LDA run on CsNaCd2Sb2 in P-3m1, (11-20) surface, 12.1 Å film finished: electron affinity (EA) = 3.42 eV
r²SCAN+SOC run on trigonal Zr₆FeSi₂ in P31m, trigonal, Pb_Si, on 1 of 6 sublattice sites finished: substitutional energy = 1.16 eV
vdW-DF run on monoclinic Tl₄ZrSe₄ in C2/m, monoclinic, two-dimensional (2D) nanosheet, thickness 1 layer finished: ionisation energy = 4.56 eV
r²SCAN50 run on rhombohedral barium titanate, Cu_Ti, on 1 of 9 sublattice sites (remark: doubtful: the run may have ended in a false, metastable or unconverged electronic or spin state) finished: computed largest energy gap near the Fermi level = 3.268 eV, computed E_gap (HOMO-LUMO) = 0.000 eV, max. atomic spin moment ms = 1.321 μ_B; vs experimental value: undoped BaTiO3 (perovskite, P4mm): band gap 3.3 eV (approximate)
MACE-MPA-0 (machine-learned potential) run on triclinic Ba₂IrBiO₆ in P-1, triclinic finished: mean atomic volume = 15.8 A^3/atom
PBEsol run on monoclinic Ba₂GeO₂Te₂(010) surface in P2₁/m, monoclinic, 12.8 Å thick layer finished: electron affinity (EA) = 3.69 eV
r²SCAN run on tetragonal Y₂PdGa₇ in P-4m2, tetragonal, Al_Ga (site 2 of 5), on 1 of 28 sublattice sites finished: lattice parameter a = 4.172 Å, unit-cell parameter c = 10.67 Å, average of the 4 shortest interatomic distances from the doping site = 2.573 Å, relative change in volume per atom = -0.112 %
r²SCAN run on tetragonal Ba₂Mg₃AlGe₄ in P-4m2, tetragonal finished: density of states within about 0.4 eV of the Fermi energy = 0.176 states/eV per atom
PBEsol run on tetragonal BaNiSi(100) surface in P4/nmm, tetragonal, 12.0 Å thick layer finished: E_vac − EF = 2.82 eV
TASK run on orthorhombic BeCdSe₂(100) surface in Pna2₁, orthorhombic, 16.8 Å thick layer finished: electron affinity (EA) = 2.82 eV
r²SCAN run on orthorhombic aluminum monosulfide in Pnnm, orthorhombic finished: mean atomic volume = 23.1 A^3/atom
r²SCAN run on δ-manganese orthogermanate(010) surface, 4.6 Å thick layer (remark: not the ground state) finished: net magnetization = 1.43 Bohr magnetons per atom
r²SCAN+rVV10 run on hexagonal YNiIn(10-10) surface in P-62m, hexagonal, 12.7 Å thick layer finished: E_vac − EF = 3.39 eV
LDA run on trigonal In₂Bi₂Te₅ in P-3m1, trigonal, Zn_In, on 1 of 8 sublattice sites (remark: doubtful) finished: density of states within about 0.4 eV of the Fermi energy = 0.334 states/eV per atom
HISS run on tetragonal YRh₂GaSi(100) surface in P4/nmm, tetragonal, 6.1 Å thick layer (remark: doubtful: it includes the strain energy of another functional's geometry) finished: surface formation energy = 1.66 J m⁻²
PBEsol run on SrRuSi3 in I4mm, (100) surface, 6.3 Å film finished: density of states within about 0.2 eV of the Fermi energy = 0.580 states/eV per atom
r²SCAN run on rhombohedral Hf₆TiN₇ in R-3m, rhombohedral, Zr_Hf (site 1 of 3), Zr doping level: 16.7% finished: density of states within about 0.4 eV of the Fermi energy = 0.317 states/eV per atom
PET-OMat-S (machine-learned potential) run on tetragonal Ti₅Pt₄Pd in P4/mmm, tetragonal (remark: without LO-TO splitting) finished: top zone-centre optical mode = 273 1/cm
r²SCAN run on orthorhombic Co₆Mg₃Al₂Si in Immm, orthorhombic finished: computed electronic band gap = 0.00 eV
HSE12s run on Cs2KI3 in P-3m1, (11-20) surface, 7.9 Å film (remark: doubtful: it includes the strain energy of another functional's geometry) finished: surface formation energy = 0.15 J m⁻²
optPBE-vdW run on tetragonal hafnium diantimonide(101) surface in I4/mcm, tetragonal, 6.8 Å thick layer finished: E_vac − EF = 4.59 eV
PBEsol+DMFT run on tetragonal Fe₂NiAl₃ in P4/mmm, tetragonal, Ga_Al (next to 6 Al, 4 Fe and 4 Ni), on 1 of 12 sublattice sites finished: max. long-lived d moment (PM state) = 0.468 μ_B, max. instantaneous d moment = 1.688 μ_B
PET-MAD-S 1.6 (machine-learned potential) run on orthorhombic Ti₃S in Cmcm, orthorhombic finished: G_Hill = 65.32 GPa, polycrystalline Young's modulus (Hill) = 169.5 GPa, polycrystalline Poisson's ratio ν (Hill average) = 0.297, vL (polycrystal) = 6.841 km s⁻¹, transverse wave speed cT in a polycrystalline solid = 3.674 km s⁻¹, Debye temperature from elastic constants = 494.5 K
HSE06 run on tetragonal NbCuIn₂ in P4/mmm, tetragonal, neutral Cu_In, supercell size: 32 atoms finished: density of states within about 0.4 eV of the Fermi energy = 0.247 states/eV per atom